- polar Pca2₁ Hf0.5Zr0.5O2 containing Sr on 3.12% of cation sites together with compensating O-site vacancies on 1.56% of O sites, clamped to the polar phase's (001) plane at 0% biaxial strain, in its own lowest orientation, one quasi-random Zr16Hf15SrO63 cell: LDA (remark: not checked against measurements) shortest axis of the pseudocubic unit cell 5.003 Å, pseudocubic lattice parameter b_pc, with a_pc ≤ b_pc ≤ c_pc 5.038 Å, max(a_pc, b_pc, c_pc) 5.207 Å
- scandium monosilicide (Cmcm), randomly distributed Si vacancies, 6.2 per 100 lattice sites, or 12% of the Si sites, begun with parallel moments, atoms at rest, averaged over directions, two spin channels in parallel: PBEsol + Kubo-Greenwood (remark: spin mixing could raise it; from only two cells; relaxed without spin) residual resistivity ρ_0 119 micro-ohm cm, specific residual resistivity of the defects ρ_0/c 19 μΩ cm per % of sites
- gallium nitride, Cd_Ga-Fe_Ga complex, charge 0, spin 2, about C1 symmetry, nucleus: Ga with 4 N at 1.93 to 1.98 Å, 3.18 Å from the atom with the most spin: DD-PBE0 on HSE06 geometries ⁶⁹Ga quadrupole coupling constant 13.3 MHz, net spin within the atom's Voronoi cell 0.011 electrons
- cyclo[CH(SiI2)CHCHCHCH]* → (Cp)* + SiI2* over ZrSi2(021) with Si termination, indexed with c < a < b: optB88-vdW//rev-vdW-DF2 (remark: not checked against measurements) surface reaction energy ΔE, each adsorbate in its own cell -0.47 eV
- clean β-Si3N4(10-10) surface, C atom (in C3H9Si; bonded to 3 H and Si; C-Si 1.86 Å; one of 2 alike) of reacted SiMe3Cl (split into C3H9Si (on N) and Cl (on Si)), coverage 0.76 per nm²: r2SCAN on r2SCAN+rVV10 geometries (remark: other products may be lower) ground-state Bader charge of C -0.77 e, atoms-in-molecules (AIM) charge on C with the core vacancy present and its charge counted -1.42 e, Bader electrons gained by the adsorbate upon core-hole creation (overestimates the charge transfer) 0.11, difference between the highest and lowest initial-state C 1s shifts of like atoms 0.20 eV
- gaseous SiMe3(OtBu), name: (tert-butoxy)trimethylsilane: G0W0@ωB97X-D3(BJ)//ωB97X-D3(BJ) (remark: not checked against measurements) binding energy of occupied level 14 counted down from the HOMO, degenerate levels counted once 21.9 eV, binding energy of occupied level 15 counted down from the HOMO, degenerate levels counted once 22.5 eV, binding energy of occupied level 16 counted down from the HOMO, degenerate levels counted once 22.9 eV, binding energy of occupied level 17 counted down from the HOMO, degenerate levels counted once 25.0 eV, binding energy of occupied level 18 counted down from the HOMO, degenerate levels counted once 30.4 eV
- gaseous Ge(CH2tBu)Cl3, name: trichloro(neopentyl)germane: binary-encounter-Bethe (BEB) theory on G0W0 levels//ωB97X-D3(BJ) (remark: not checked against measurements) 12 eV total electron ionisation (EI) cross-section 0.207 Å², 15 eV total electron ionisation (EI) cross-section 3.13 Å², 20 eV total electron ionisation (EI) cross-section 9.67 Å², 30 eV total electron ionisation (EI) cross-section 18.9 Å², 50 eV total electron ionisation (EI) cross-section 26.1 Å², 70 eV total electron ionisation (EI) cross-section 27.3 Å²
- reaction Ta((CH3)3CN)(N(CH3)2)3(NH3)* → Ta((CH3)3CN)(N(CH3)2)2(NH3)* + N(CH3)2* on N-terminated ε-TaN(10-11): optB88-vdW//rev-vdW-DF2 (remark: the same calculation in rev-vdW-DF2 missed its lab check; a pose with a barely broken bond is lower) E_TS − E_IS, with the adsorbed reactant as initial state 0.00 eV
- thermal ALD of Ni2Si on Ni-terminated δ-Ni2Si(100) (axes b < a < c) from Ni(EtCp)2, then SiH3N(CH3)2, doses: 10 Pa for 2 s then 100 Pa for 10 s, with 5 s purges: a mean-field microkinetic model on rev-vdW-DF2 (worse than guessing on published processes) (remark: this model missed its lab check; growth from the precursor alone may be false; the model has no sink for the precursor's carbon, so any that stays limits growth; saturation is unsure, as dense layers rebuild the surface; unlimited, CVD-like growth from an endless supply of gas, off the film's composition, with solid C favoured; not yet steady) net number of Ni atoms deposited per unit area per cycle at 300 °C 0.70 atoms/nm², net number of Si atoms deposited per unit area per cycle at 300 °C 1.4 atoms/nm²
- Pt atom migration along the coincidence-matched Rh(111)/TiN(111) heterointerface with Ti-terminated TiN, matched at 16:13 surface cells, rotated by 13.9°, TiN strained by -0.4% and -0.4%: RPBE (remark: the same calculation in r2SCAN missed its lab check; an idealized interface; metastable, as the host can rebuild around the defect) migration energy of the substitutional platinum–rhodium vacancy complex along [-101] 1.73 eV, migration energy of the substitutional platinum–rhodium vacancy complex along [1-21] 1.73 eV
- α-cristobalite SiO2(101) with 2.4 OSiMe3 and 2.4 OH per nm², N atom (in a molecule with no bond to the surface; bonded to 2 C and Sn; one of 3 alike) of intact adsorbed Sn(NMe2)4, coverage 0.61 per nm²: r2SCAN on r2SCAN+rVV10 geometries (remark: one of several forms of this termination; at best metastable, as a reacted form is lower) ground-state Bader charge of N -1.28 e, atoms-in-molecules (AIM) charge on N with the core vacancy present and its charge counted -1.18 e, Bader electrons gained by the adsorbate upon core-hole creation (overestimates the charge transfer) 0.08, difference between the highest and lowest initial-state N 1s shifts of like atoms 0.10 eV
- amorphous gallium zinc oxide with an atomic Ga:Zn ratio of 5:1, O atom (bonded to 3 Ga at 1.84 to 2.03 Å) (the lower in coupling of 2 such), defect-free, quenched sample 4: r²SCAN (remark: such values missed their lab check; a learned potential made the glass; the sign means little, as η is near 1) ¹⁷O quadrupole coupling C_Q (eQV_zz/h) 4.31 MHz, quadrupolar asymmetry parameter η_Q 1
- silicon, Au_Si-Fe_i complex, charge -1, spin 2, about Cs symmetry, nucleus: Au with 4 Si at 2.32 to 2.44 Å and 1 Fe at 2.53 Å, part of the defect, 2.53 Å from the atom with the most spin: PBEsol on HSE06 geometries (remark: the ground state is unsure; another electronic state than HSE06's; not a gapped ground state in this method) net spin within the atom's Voronoi cell 0.138 electrons
- amorphous GeSe2, reaction Se-Se + CH3OH → Se-OCH3 + H-Se of one molecule with one Se-Se bond, at one 2.31 Å bond picked for a low product, with the attacked Se bonded to 1 Se and 1 Ge, and the leaving Se to 1 Se and 1 Ge at an angle of 108° to the bond: r2SCAN+rVV10 (remark: this method missed its lab check on reaction energies; a learned potential made the glass) ΔG_r (T = 25 °C, p_i = 1 bar for every gas) 1.11 eV, ΔG_r (T = 400 °C, p_i = 1 bar for every gas) 1.71 eV, ΔG_r (T = 900 °C, p_i = 1 bar for every gas) 2.45 eV
- Si3N4/Al0.25Ga0.75N (polar faces), N atom (bonded to 2 Si at 1.62 to 1.69 Å with an angle of 117°; 2.4 Å from the defect's centre; 3.9 Å into the amorphous Si3N4 from the interface at the N face (000-1) of Al0.25Ga0.75N) at interstitial H (charge -1; 5.4 Å into the amorphous Si3N4 from the interface at the N face (000-1) of Al0.25Ga0.75N) in a stack: HSE06 ΔSCF (remark: atoms' shifts narrowly missed their lab check; one small model of the interface; includes a wider rearrangement of the stack) N 1s BE shift vs. the same atom without the defect -2.26 eV
- amorphous gallium zinc oxide with an atomic Ga:Zn ratio of 1:1, H atom (of a hydroxyl; nearest O at 1.019 and 1.53 Å; its O has Ga at 1.98 Å (which has 5 O), Zn at 1.98 Å (4 O), Zn at 2.00 Å (4 O)) at interstitial H (charge +1; as a hydroxyl; nearest metals Zn at 2.3 Å, Ga at 2.3 Å, Zn at 2.4 Å, Ga at 2.6 Å and Ga at 2.6 Å): r²SCAN (remark: such values missed their lab check, which had only other elements; a learned potential made the glass) ²H quadrupole coupling constant C_Q 0.149 MHz, quadrupolar asymmetry parameter η_Q 0.04
- hydrogenated a-SiC containing 42 atom % H (Si40C44H60 supercell), reaction Si-C + CH3OH → Si-OCH3 + H-C of one molecule with one Si-C bond, at one 1.88 Å bond picked as typical, with the attacked Si bonded to 3 C and 1 Si, and the leaving C to 2 H and 2 Si at angles of 101°, 113° and 116° to the bond, before the molecule comes: r2SCAN+rVV10 (remark: the glass is a bond-switching model) Bader charge on Si at the site of attack 2.09 e, atoms-in-molecules (AIM) net charge of the leaving carbon -1.44 e
- gas-phase dissociation CrO2(OiPr)2 → CrO2(OiPr) + OiPr: ωB97M-V//ωB97X-D3(BJ) (remark: not checked against measurements; the double hybrid and the other functionals disagree) bond dissociation energy D_0 2.91 eV
- bixbyite indium oxide (Ia-3), F_O-Zn_In complex, in its lowest form at each charge: r²SCAN (remark: the supercell may bias an open shell's anisotropy; not checked against measurements) biaxial strain coefficient of the defect formation energy ((001) plane, tensile positive), lowest value over all orientations, charge state +1, Fermi energy at the valence-band edge 21 meV/%, max. slope of formation energy vs. (001) biaxial tensile strain across orientational variants of the defect, q = +1, E_F = VBM 46 meV/%, dE_f/dε for uniaxial stress ∥ [110] (ε > 0 in tension, q = +1, E_F = E_VBM, min. over orientations) -23 meV/%, upper limit over orientations of the formation energy vs. tensile strain slope, uniaxial stress along [110], charge +1, Fermi energy at the valence band edge 51 meV/%
- polar Pca2₁ HfO2 containing Ag on 6.25% of cation sites together with compensating O-site vacancies on 4.69% of O sites, stress-free, one quasi-random Hf30Ag2O61 cell: HSE06 (remark: not checked against measurements; uncertain, as one strain is very soft) arithmetic mean of the Voigt and Reuss bulk moduli 195 GPa, G_VRH 84 GPa
- the reaction Al(iPr-amd)(C2H5)* → Al(C2H5)* + iPr-amd* on Al/Cu-terminated η2-CuAl(001) (axes b < c < a), iPr-amd: N,N'-diisopropylacetamidinate: harmonic transition-state theory on optB88-vdW//rev-vdW-DF2 (remark: the same calculation in rev-vdW-DF2 missed its lab check on barriers; a much lower path may exist) log10 of the rate constant of the forward reaction in s⁻¹ at 200 °C 0.9, log10 of the rate constant of the forward reaction in s⁻¹ at 300 °C 3.4, log10 of the rate constant of the forward reaction in s⁻¹ at 400 °C 5.1, log10 of the reverse reaction rate per site in s⁻¹ at unit coverages and 300 °C 4.3
- amorphous In-Ga-Zn oxide (In:Ga:Zn = 3:1:1), O atom (neighbours Ga at 2.04 Å (which has 5 O), In at 2.14 Å (5 O), Zn at 2.18 Å (4 O), In at 2.29 Å (6 O); 2.96 Å from the defect) at an O vacancy (charge +2; the missing O was bonded to 4 In; nearest metals In at 2.2 Å, In at 2.6 Å, In at 2.7 Å, In at 3.1 Å and In at 3.6 Å), 1 eV broadening, energy scale calibrated to ZnO's measured peak: LAK with a full core hole on r2SCAN geometries (remark: such values missed their lab check; a learned potential made the glass) E_onset (O K-edge, σ = 0.25 Mb) 531.51 eV, intensity-weighted mean energy of the O K-edge absorption (528–548 eV) 537.97 eV, X-ray absorption peak energy E_p (O K edge, 1st of 3 peaks) 533.7 eV, energy of the 2nd of 3 peaks in the O K-edge XANES 536.9 eV, photon energy at the 3rd of 3 O K-edge absorption maxima 543.7 eV
- undercoordinated As with two Ga neighbours and one As neighbour near the Al2O3/GaAs(001) interface with an As-terminated GaAs, 1.2 Å into the GaAs from interface 1, the upper As-terminated (001) face of GaAs against Al2O3, total charge 0, reaction: As-H → bare As + H in a nearby bond: r2SCAN + harmonic transition-state theory (remark: one path at one site in one model; only H's modes are counted; no tunnelling; not checked against measurements) ratio of forward rate constants for H and D, k_f(H)/k_f(D), at 125 °C 1.9, ratio of forward rate constants for H and D, k_f(H)/k_f(D), at 400 °C 1.6
- amorphous indium zinc oxide with an atomic In:Zn ratio of 2:1, O atom (bonded to 3 In; 3.04 Å from the defect) at an O vacancy (charge +2; the missing O was bonded to 3 In and 1 Zn; nearest metals In at 2.3 Å, Zn at 2.4 Å, In at 2.7 Å, In at 2.8 Å and In at 3.0 Å): LAK on r2SCAN geometries (remark: such values missed their lab check; a learned potential made the glass; includes a lasting rearrangement of the glass) ¹⁷O quadrupole coupling C_Q (eQV_zz/h) 5.57 MHz
- the reaction N2H4* → NH2NH* + H* on Rh(111) precovered with 1.9 (EtCp) per nm², 1.57 nm² cell: RPBE//rev-vdW-DF2 E_TS − E_IS, with the adsorbed reactant as initial state 1.12 eV, reverse E_a relative to isolated adsorbed products 1.22 eV
- a-SiO_x with x = 1.75 (simulation cell: Si40O70), reaction Si-O + HCl → Si-Cl + H-O of one molecule with one Si-O bond, at one 1.65 Å bond picked for a low transition state, with the attacked Si bonded to 3 O and 1 Si, and the leaving O to 2 Si at an angle of 146° to the bond, with the molecule beside it, before it reacts: r2SCAN+rVV10 (remark: the glass is a bond-switching model) Bader charge on Si at the site of attack 2.36 e, atoms-in-molecules (AIM) net charge of the leaving oxygen -1.64 e, net Bader charge on the reacting molecule's Cl -0.35 e, Bader charge on the transferred H atom 0.34 e
- aluminum antimonide, point defect Ta_Al, neutral, 2 unpaired electrons, 1e20 defects/cm³: PBEsol (partly with r2SCAN force constants) + T-matrix and Boltzmann transport (remark: the same calculation in r2SCAN missed its lab check; leaves out scattering by the defect's spin or reorientation) mean defect-induced phonon scattering rate at 0.5 THz 0.25 ns⁻¹, mean defect-induced phonon scattering rate at 1 THz 11 ns⁻¹, mean defect-induced phonon scattering rate at 1.5 THz 100 ns⁻¹, mean defect-induced phonon scattering rate at 2 THz 59 ns⁻¹, mean defect-induced phonon scattering rate at 3 THz 16 ns⁻¹
- zinc–oxygen bond breaking in Zn(OH)(H2O)2–OIn(OH)2(H2O) on reaction with HF in water (cluster model of an oxide of indium, gallium, zinc or tin, for example IGZO or ITO), 3 further explicit waters, etchant at 1 mol/L, a path on which the metal first binds the new group: r2SCAN-D4/SMD//B3LYP-D4 (remark: this method missed its lab check; the change with temperature is unreliable; the metal has fewer neighbors than in many solids, so may react far more easily than its film; the metal may hold too few waters; ωB97M-V's barriers on metals are below measured ones; forms with a further bridge, which can be much lower, were left out) log10 k (Eyring, per bond, k in s⁻¹, 80 °C, 1 M etchant) 7.4
- ordered Hf0.5Zr0.5O2 (Pc), point defect S_O, on the O site with 2 Hf + 1 Zr neighbours at a mean 2.11 Å, net spin 1 μB at charge +3 and 0 μB at charge +2, in a metastable form at charge +2: r²SCAN (remark: one charge is never the lowest (negative U); the host also self-traps holes; from an extrapolated curve; such barriers missed their lab check, and real ones can be far lower) classical barrier for hole capture at charge state +2 (configuration-coordinate diagram) 0.23 eV, non-radiative hole-capture barrier by Marcus theory, starting from charge state +2 0.26 eV
- alpha-alumina, Cl_O-O_i complex, charge 0, spin 1/2, about C1 symmetry, nucleus: Al with 7 O at 1.86 to 2.17 Å, 1.86 Å from the atom with the most spin: r2SCAN on HSE06 geometries (remark: this charge is never the stable one) ²⁷Al nuclear quadrupole coupling constant (NQCC) 1.39 MHz, net spin within the atom's Voronoi cell -0.007 electrons
- diamond (carbon), point defect Co_C, charge -1, spin 1, about C3v symmetry, nucleus: C with 4 C at 1.52 to 1.56 Å, 2.49 Å from the atom with the most spin, mean of 3 alike: r2SCAN on HSE06 geometries net spin within the atom's Voronoi cell -0.004 electrons
- F-43m ZnSe with [Br_Se] = 1.4×10²¹ cm⁻³ (6.25% of Se sites), periodic array of neutral dopants, at the undoped r2SCAN lattice, no spin-orbit coupling: r²SCAN (remark: not checked against measurements) calculated host bandgap before doping 1.850 eV